First-principles data

Ag2 As1 Cu1 S4 (I-4) / DFT-HSE06 / theoretical band gap 1.3 eV